DFT results

We ran r2SCAN+rVV10 shifted to the HSE06 gap on C2H5FeN2O2S (space group P21/c) and found that its principal refractive index at 589 nm (42° from a) is 1.80, its n at 589 nm along the indicatrix axis 18° from the crystallographic c axis is 2.38 and its refractive index n along [010] at λ = 589 nm is 2.41.
We ran r²SCAN on monoclinic Ag2MgF8 (space group No. 14) and found that its bulk modulus K is 33 GPa.
When monoclinic La4BiTeSe2 (space group No. 10) is calculated with r2SCAN+rVV10, the electronic density of states at the Fermi level N(EF) is 0.47 per eV per atom.
We ran r2SCAN+rVV10 on orthorhombic La4SeS5 (space group No. 71) and found that its normalized first moment of the occupied S 3p projected density of states about the VBM is -1.39 eV.
When trigonal Er2O2Se (space group No. 164) is calculated with r²SCAN (remark: 4f levels left out), the hull distance is 0.0 meV/atom and the calculated density is 8.90 g cm⁻³.
When BaSrCdAs2 (space group Cmc21) is calculated with r2SCAN+rVV10 shifted to the HSE06 gap, the computed absorption edge offset above Eg is 0.18 eV, the energy at which direct absorption first reaches 10 per micrometre is 2.29 eV, the coefficient of direct absorption for 589 nm light is 8.4 per μm and the ideal solar cell efficiency for a 0.5 μm thick absorber with direct absorption only is 28.1 %.
When 121Sb Mössbauer spectroscopy of hexagonal Hf3Ti3NiSb2 (space group No. 189) is calculated with r²SCAN, the Sb isomer shift relative to InSb is 2.04 mm/s, the signed quadrupole coupling constant (QCC) of Sb is -2.63 mm/s, the EFG Vzz (Sb) is 5.99 ×10²¹ V/m² and the quadrupole asymmetry parameter for antimony is 0.18.
When RbOsTeO6 (space group P312) is calculated with r²SCAN, the net magnetic moment μ is 0.00 μB per atom.
We ran r2SCAN+U+rVV10 on tetragonal Cs2MoSCl5 (space group No. 107) and found that its average volume of cesium atoms by Bader partitioning is 34.7 Å3, its average volume of molybdenum atoms by Bader partitioning is 12.1 Å3, its average volume of sulfur atoms by Bader partitioning is 30.3 Å3 and its average volume of chlorine atoms by Bader partitioning is 30.0 Å3.
We ran r²SCAN on orthorhombic La2Pd8B (space group No. 38) and found that its formation energy from the elements is -0.66 eV/atom.
We ran r2SCAN shifted to the HSE06 gap on triclinic Ca4Nb2O9 (space group No. 1) and found that its RI (long-wavelength limit) is 2.03, its ion-clamped dielectric constant is 4.11, its refractive index at a wavelength of 589 nm is 2.08, its optical birefringence (λ → ∞) is 0.049, its birefringence value (Δn) at λ = 589 nm is 0.053 and its constringence is 30.
When RbK2GeSe3 (space group C2/m) is calculated with r2SCAN+rVV10, the effective electron mass at 14° to the c direction is 0.52 m₀, the b-axis electron effective mass is 0.84 m₀ and the me* at 14° from the (100) plane normal is 0.90 m₀.
We ran r²SCAN on tetragonal Zr2Ru5InSi2 (space group No. 127) and found that its shear modulus is 104 GPa, its Young's modulus E is 268 GPa, its Poisson's ratio is 0.29, its calculated density is 9.12 g cm⁻³, its inverse volume compressibility is 209 GPa and its universal anisotropic index is 0.13.
When orthorhombic SrYCuTeSe2 (space group No. 63) is calculated with r2SCAN+rVV10 shifted to the HSE06 gap, the computed absorption edge offset above Eg is 0.93 eV, the energy at which direct absorption first reaches 10 per micrometre is 3.21 eV, the coefficient of direct absorption for 589 nm light is 0.45 per μm and the ideal solar cell efficiency for a 0.5 μm thick absorber with direct absorption only is 12.3 %.
When CaSc2Cu4Si4 (space group Immm) is calculated with r²SCAN, the EFG Vzz (Ca) is 1.39 ×10²¹ V/m², the quadrupole asymmetry parameter for calcium is 0.16, the absolute value of the nuclear quadrupole coupling constant of calcium is 1.37 MHz, the highest pure quadrupole resonance frequency of calcium is 0.294 MHz, the EFG Vzz (Sc) is 2.12 ×10²¹ V/m² and the quadrupole asymmetry parameter for scandium is 0.12.
We ran r²SCAN on Y6NiSn2 (space group P-62m) (remark: metallic, and in good metals electrons carry most of the heat) and found that its bulk modulus divided by modulus of rigidity is 2.60, its speed of sound (longitudinal) is 4.10 km s⁻¹, its transverse speed of sound is 2.07 km s⁻¹, its mean sound velocity vm is 2.32 km s⁻¹, its characteristic Debye temperature Θ is 229 K and its theoretical minimum κL is 0.50 W/(m K).